Al5P2AsSb2 (Cm, #8) / HSE06 hybrid DFT / calculated Eg 1.7 eV
GdLa6Se8 (Fm-3m, #225), -2.4% biaxial strain parallel to (001) / DFT (PBEsol) / volumetric mass density 6.536 g/cm3 / mean distance to the closest neighbouring atom 2.917 Å / shortest center-to-vertex distance in the La coordination polyhedron 2.924 Å / longest La bond length in the first coordination shell 3.013 Å / out-of-plane strain normal to (001) 0.554 %
In5Co4Mn (P4/mmm, #123) / PET-OMat-S (machine-learned potential) (remark: without LO-TO splitting) / highest Γ-point phonon frequency 195 1/cm
Ti2CrSiC4 (P3m1, #156) / PET-OMat-S (machine-learned potential) / K0 169 GPa
GeAs2O7 (P6_3/m, #176), constrained to the SiAs2O7 lattice / HSE06 hybrid DFT / mean distance to the closest neighbouring atom 1.690 Å / mean distance d_avg of the 6 nearest atoms from the Ge site 1.861 Å
InNiPtMg (F-43m, #216), at p = 4 GPa / PET-OMat-S (machine-learned potential) / average volume per atom 16 Å³/atom
Al4RhNi (P3m1, #156) / DFT (PBEsol) (remark: doubtful) / density of states within about 0.2 eV of the Fermi energy 0.436 states/eV per atom
InNaO2 (R-3m, #166) / DFT (PBEsol) / lowest zone-center optical phonon frequency (negative if imaginary) 146.6 1/cm / mean high-frequency relative permittivity 3.916 / orientationally averaged refractive index in the long-wavelength limit 1.979 / extraordinary minus ordinary refractive index -0.234
RuB (Immm, #71) / WC / density of states within about 0.2 eV of the Fermi energy 0.306 states/eV per atom / average Fermi velocity 6.212 10⁵ m/s
Sn2Si2SbPAs2 (C2, #5) / DFT (PBEsol) / ΔHf 0.1 eV/atom
Hg2Mg2Se3S (Pm, #6) / MVS / calculated Eg 1.9 eV
CuPdV3 (I4mm, #107), +3% biaxial strain parallel to (001) / vdW-DF2 / density of states within about 0.2 eV of the Fermi energy 0.895 states/eV per atom
Fe3Si2 (R-3m, #166) / AM05+SOC / density of states within about 0.2 eV of the Fermi energy 0.763 states/eV per atom / maximum atom-resolved spin moment 1.565 μ_B / maximum absolute local orbital moment 0.048 μ_B
NbBiCa2O6 (C2/m, #12) / DFT (PBEsol) / conduction-band effective mass 0.47 m₀
GaB3NPAs2 (Cm, #8) / DFT (PBEsol) / average volume per atom 13 Å³/atom
Fe3Sn (P63/mmc), +1% biaxial strain in the (10-10) plane, other dimensions held / TM / density of states within about 0.2 eV of the Fermi energy 0.599 states/eV per atom / spin polarization near the Fermi level -2.34 % / maximum atom-resolved spin moment 2.341 μ_B [experiment: unstrained Fe3Sn (D0_19, P63/mmc): ordered moment = 2.27 μB (for Fe, 77 K)]
Zr3CN2 (P6_3/mmc, #194) / LAK / density of states within about 0.4 eV of the Fermi energy 0.250 states/eV per atom
CdBeGeO4 (I-4, #82) / r2SCAN meta-GGA / ΔHf -2.0 eV/atom
V2PtS6 (C2/m, #12), at p = 1.5 GPa / r2SCAN+D3(BJ) / length of lattice vector a 11.45 Å / lattice parameter b 3.051 Å / lattice parameter c 9.515 Å / volumetric mass density 5.365 g/cm3 / mean distance to the closest neighbouring atom 2.337 Å / shortest center-to-vertex distance in the V coordination polyhedron 2.349 Å
V2CO (P6_3/mmc, #194) / HISS / density of states within about 0.2 eV of the Fermi energy 0.286 states/eV per atom
Sc2ZnGeN4 (I-42m, #121) / PET-OMat-S (machine-learned potential) / c44 60.57 GPa / Poisson's ratio (Hill) 0.330 / longitudinal sound velocity vl (polycrystalline) 6.870 km s⁻¹ / S-wave velocity of the polycrystalline material 3.457 km s⁻¹ / θD from elastic constants 487.7 K
Ag7Ge (Fm-3m) / PET-OMAD-S (machine-learned potential) (remark: without LO-TO splitting) / highest Γ-point phonon frequency 181 1/cm
UCo5Si3 (P4/mmm), +1.5% biaxial strain in the (001) plane / r2SCAN meta-GGA (remark: doubtful) / density of states within about 0.2 eV of the Fermi energy 0.490 states/eV per atom / spin polarization near the Fermi level -4.81 % / maximum atom-resolved spin moment 2.219 μ_B / energy difference ΔE with respect to the unstrained lattice 5.322 meV/atom / ⟨σ∥⟩ (tension positive) 4.346 GPa
HfCdO3 (R3c, #161), R3 configuration, 100% heteroatomic pairs / HSE06 hybrid DFT / calculated Eg 4.1 eV